formula  space group  system  theory  calculated E_gap [eV]
LaScN2  No. 65  -  r2SCAN  0.00
LaTiTaO6  No. 163  +1% biaxial strain in the (0001) plane  rSCAN  3.95
Be3Hg2ZnS6  No. 156  -3.6% biaxial strain in the (0001) plane, other dimensions held  HSE06  0.81
HfTaW  No. 74  -  r2SCAN  0.00
Fe2Pd3Ni  C2/m  -  WC  0.00
Ba2Cd2Au4ZnCu  C222  on the lattice of Ba2Cd2Au4ZnAg  HISS  0.00
Ti3Pt3GeSi2  No. 44  -  QSGW  1.52
ordered MgSe0.5S0.5  No. 129  2 + 2 superlattice  DD-RSH-CAM  3.43